formula & space group & case & theory & remark & result & measured \\
\hline
ordered In0.5Al0.5Cl3 & C2, monoclinic & +1.5% uniaxial deformation along [100] & r2SCAN+D3(BJ) & - & absorption edge at α = 10 μm⁻¹ 4.735 eV; 589 nm reflectivity 9.345 %; refractive index at 589 nm 1.881; 589 nm extinction coefficient 0.000; refractive index at 193 nm 2.089; 193 nm extinction coefficient 0.260 & - \\
ZrTaGaC & P-3m1, trigonal & P-3m1 atomic arrangement with 17% mixed pairs & PET-OMat-S (machine-learned potential) & - & total energy minus that of the P-3m1 configuration in which 0% of pairs are unlike -14.75 meV/atom & - \\
TaPtSe4 & C2/c, monoclinic & - & HSE06+D3(BJ) & - & computed bandgap 0.00 eV & - \\
Pb4HfZr3S12 & Pm, monoclinic & - & HSE06 & - & average volume per atom 24.7 Å3/atom & - \\
MnPdSb4 & P2/m, monoclinic & udud magnetic order & HSEsol & - & magnetization M 0.00 μB per atom & - \\
elpasolite Cs2KCrF6 & - & - & MACE-MPA-0 (machine-learned potential) & - & polycrystalline longitudinal sound velocity 3.297 km s⁻¹; vt (polycrystal) 1.796 km s⁻¹; Debye temperature ΘD from the average sound velocity 220.1 K & - \\
silver(I) oxide & Imma, orthorhombic & - & SCAN & doubtful: it includes the strain energy of another functional's geometry & formation energy from the elements -0.10 eV/atom & Ag2O (Pn-3m): formation enthalpy = -30.6 kJ/mol (298 K) \\
HfV2In & P4/mmm, tetragonal & - & OFR2 & not the ground state; doubtful & electronic DOS in a window of about ±0.2 eV centered on the Fermi energy 1.379 states/eV per atom; mean Fermi speed 2.024 10⁵ m/s & - \\
CoAg7 & Fm-3m, cubic & - & MS1 & not the ground state & formation energy from the elements 0.22 eV/atom & - \\
PtTl2F6 & P-3m1, trigonal & - & r²SCAN & - & unit cell dimension a 5.956 Å; c lattice constant 4.733 Å; ρ 8.198 g/cm3; average nearest-neighbour interatomic distance 2.169 Å; longest Tl–neighbour distance in the first coordination sphere 3.033 Å & - \\
Pd2Fe3Co2 & Imm2 & - & MACE-MPA-0 (machine-learned potential) & - & formation energy from the elements 0.04 eV/atom & - \\
SnCl3Br & Pmn21, orthorhombic & under 0.5 GPa & r²SCAN & - & average electron effective mass 0.85 m_0 & - \\
KFeSe2 & C2/c, monoclinic & - & SCAN & - & hole effective mass (harmonic mean over directions) 0.959 m_0; maximum atom-resolved spin moment 3.212 μ_B & ordered moment = 3 μB (for Fe, moment perpendicular to chain) \\
NbTiMoS6 & P3m1, trigonal & (0001) biaxial strain, ε = -2% & optB86b-vdW & - & computed bandgap 0.00 eV & - \\
BNH5Br & Cmc21, orthorhombic & - & HSE12 & - & computed lowest direct bandgap 7.082 eV; median of the optical transition energies 11.38 eV & - \\
LiVPtHg & F-43m, cubic & - & PET-OMat-S+D3(BJ) (machine-learned potential) & - & average volume per atom 14.8 Å3/atom & - \\
PbTaNO2 & Imma, orthorhombic & - & r²SCAN & - & average volume per atom 13.4 Å3/atom & - \\
CoCu & P4/nmm, tetragonal & under 10 GPa & PET-OMat-S (machine-learned potential) & - & enthalpy relative to the P-3m1 phase 32.87 meV/atom & - \\
RuPdPt6Ge4 & Pm, monoclinic & - & r²SCAN & - & electronic DOS in a window of about ±0.4 eV centered on the Fermi energy 0.296 states/eV per atom & - \\
Ca2MgRh2 & Immm, orthorhombic & - & HSE06 & without LO-TO splitting & maximum zone-center phonon frequency (no LO-TO splitting) 301 1/cm & - \\
okayamalite (Ca2B2SiO7) & - & +1% uniaxial deformation along [100] & PBEsol & - & average electron effective mass 0.56 m_0 & - \\
Ti3TaCoAl5 & P4mm, tetragonal & - & EAM (force field) & doubtful: it relaxed to a cell whose proportions differ from the given one's by over 8%; without LO-TO splitting & maximum zone-center phonon frequency (no LO-TO splitting) 290 1/cm & - \\
Fe2Co3Al & P-3m1 & - & PBEsol & - & magnetization M 1.59 μB per atom & - \\
BaCoCu2 & R-3m & - & r²SCAN & - & ρ 6.173 g/cm3; average nearest-neighbour interatomic distance 2.636 Å; unit cell dimension a 4.209 Å; c lattice constant 17.01 Å; Co-site bond length averaged over the 6 nearest neighbours 2.454 Å & - \\
Zr6Co4AgAu & I4/mmm, tetragonal & +0.5% uniaxial deformation along [001] & r²SCAN & - & electronic DOS in a window of about ±0.4 eV centered on the Fermi energy 1.097 states/eV per atom; energy difference ΔE with respect to the unstrained lattice 0.097 meV/atom; uniaxial stress (tension positive) 0.232 GPa & - \\
Nb2Ti3Cu4 & P-3m1 & on the lattice of Nb2Ti3Mo4 & r²SCAN & - & bulk elastic modulus 101 GPa & - \\
LiMn3O6 & C2/m, monoclinic & - & r²SCAN & - & Li-site bond length averaged over the 6 nearest neighbours 2.137 Å & - \\
V5CoPb2 & P-4m2 & - & MACE-MPA-0 (machine-learned potential) & - & arithmetic mean of the Voigt and Reuss shear moduli 35.43 GPa; Young's modulus (Voigt–Reuss–Hill average) 97.09 GPa; elastic stiffness constant C11 184.8 GPa; elastic stiffness constant C12 105.9 GPa; elastic stiffness constant C13 76.46 GPa; elastic stiffness constant C33 234.4 GPa & - \\
Hf4FeCuP2 & Pm, monoclinic & +3% uniaxial deformation along [001] & r²SCAN & - & electronic DOS in a window of about ±0.2 eV centered on the Fermi energy 0.554 states/eV per atom; energy difference ΔE with respect to the unstrained lattice 8.196 meV/atom; uniaxial stress (tension positive) 5.429 GPa & - \\
Pb3HgZn3S7 & R3m, rhombohedral & - & HSE06 & - & average volume per atom 26.6 Å3/atom & - \\
Cd2Si2PAs3 & Cm, monoclinic & P1 atomic arrangement with 50% mixed pairs & PBEsol & - & formation energy from the elements -0.03 eV/atom & - \\
Ni2AgIn2 & P3m1, trigonal & - & MACE-MPA-0 (machine-learned potential) & without LO-TO splitting & maximum zone-center phonon frequency (no LO-TO splitting) 198 1/cm & - \\